First-principles data

[HSE06 hybrid DFT] an O vacancy with added H near the interface of HfO2/SiO2 on Si(001) (model 2), 1.0 Å into the amorphous SiO2 from interface 1, the upper (001) face of Si against SiO2 (remark: one site in one model; one charge is only metastable; this method missed its lab check): Fermi energy relative to the Si VBM at which charge states 0 and -1 are equally stable = 1.29 eV
[PBEsol at r2SCAN's lattice] sapphire (aluminum oxide), vacancy–nitrogen defect pair (V_{O}–N_{O}), C2-symmetric defect with net charge +3: N–O bond length at the defect = 1.534 Å
[HSE06 hybrid DFT] m-hafnia, scandium–nitrogen defect pair (Sc_{Hf}–N_{O}), charge -1, spin 1/2, on the O site with 4 Hf at a mean 2.20 Å, about C1 symmetry, nucleus: Hf with 6 O at 2.08 to 2.24 Å and 1 N at 2.19 Å, 2.19 Å from the atom with the most spin (remark: this charge is never the stable one): spin density integrated over the atom's Voronoi cell = -0.007 electrons, local s-channel spin population (PAW-sphere projection) = -0.001 electrons, net p-electron spin within the atom's projector augmented-wave sphere = -0.001 electrons, d-orbital spin population in the atom's PAW sphere = -0.008 electrons
[HISS] V_O defect in the interface region of HfO2 on Ge(001), 1.2 Å into the amorphous HfO2 from interface 1, the upper (001) face of Ge against HfO2, at a site bonded to 1 Ge + 1 Hf, Fermi level at the VBM of Ge, against O2 molecules (remark: one site in one model; not converged with the cell's size; not checked against measurements): defect formation energy E_f for q = +1 = 2.45 eV
[r2SCAN-D4/SMD//B3LYP-D4] cleavage of the Si–O bond in the Al silicate model cluster Si(OH)3-OAl(OH)2(H2O) by aqueous H3PO4, 3 additional explicit water molecules, 1 M etchant, associative mechanism (remark: this method missed its lab check; includes the metal's uptake of water; the metal may hold too few waters; forms with a further bridge, which can be much lower, were left out): complexation free energy at 25 °C (reactant complex minus separated reactants) = -36.4 kJ/mol, Gibbs free energy difference ΔG at 25 °C of transition state 1 (Si-O formation accompanied by H transfer) with respect to the sum of the isolated reactants = 8.2 kJ/mol, free energy ΔG of the reaction intermediate referenced to infinitely separated reactants (adduct, 25 °C) = 7.6 kJ/mol, G(TS2) − G(separated reactants) for the Si–O bond-breaking step at 25 °C = 29.8 kJ/mol
[rev-vdW-DF2//r2SCAN+rVV10] CF2 adsorption complex on an isolated two-dimensional MoSe2 single layer, molecular adsorption, coverage 0.66 nm⁻² (remark: not checked against measurements): adsorption energy E_ads (negative = exothermic) = -0.17 eV
[HSE06-D3(BJ)//r2SCAN+rVV10] PbF2(111) in the β phase, reaction Pb* + F* + H(Me2amd)(g) → Pb(Me2amd)* + HF(g) (Me2amd = N,N'-dimethylacetamidinate) at a top Pb atom (originally bonded to 7 F), 1.35 nm² supercell (remark: not checked against measurements; may include a rearrangement of the surface): ligand-uptake reaction energy = 0.88 eV
[r2SCAN meta-GGA] GaN (gallium(III) nitride) [P63mc], ordered alloy with Al substituting for 1 of 8 Ga atoms, wurtzite, charge-neutral Ga7AlN8 supercell, space group P3m1, uniaxial tension along [0001], other stress components relaxed: strain perpendicular to both the pulling direction and [2-1-10] at 1% axial extension = -0.2 %, strain perpendicular to both the pulling direction and [2-1-10] at 2.5% axial extension = -0.4 %, strain perpendicular to both the pulling direction and [2-1-10] at 5% axial extension = -0.8 %, strain perpendicular to both the pulling direction and [2-1-10] at 7.5% axial extension = -1.0 %, strain perpendicular to both the pulling direction and [2-1-10] at 10% axial extension = -1.2 %, strain perpendicular to both the pulling direction and [2-1-10] at 12.5% axial extension = -1.3 %